Computed values

clean Si(001)-2×1, strained by +3.0% in its plane, reaction SiH2Cl2(g) → SiHCl2* + H* (dissociative adsorption) at the two atoms of one dimer (bare Si and bare Si), 2.51 nm² cell by r²SCAN+rVV10 (remark: not checked against measurements) => reactant adsorption energy (negative if bound) -0.44 eV, energy of the product relative to the separated reactants -2.45 eV
silanol-terminated SiO2(101) in the α-cristobalite structure, αOH = 4.9 OH/nm² (single silanols only), reaction O-H* + Si2Cl6 → O-Si(SiCl3)Cl2* + HCl (first ligand exchange; SiCl3 = trichlorosilyl), slab model with a 1.63 nm² lateral cell by ωB97M-V//r²SCAN+rVV10 with a CCSD(T) cluster correction (remark: not checked against measurements) => reactant adsorption energy (negative if bound) -0.65 eV, energy of the separated products relative to the separated reactants -0.69 eV, reaction energy excluding product desorption (separated reactants to adsorbed products) -0.84 eV, E_des of the gaseous product 0.14 eV